| Crystal | Theory | h_Ir above the clean-surface top atomic plane [Å] | off-site displacement of Ir [Å] | Shortest Ir–Pd distance [Å] | Bader charge on Ir [e] | Maximum relaxation distance of any host atom [Å] |
|---|---|---|---|---|---|---|
| Pd(100) with one top-layer Pd atom replaced by Ir | rev-vdW-DF2 | -0.21 | 0.21 | 2.63 | -0.02 | 0.13 |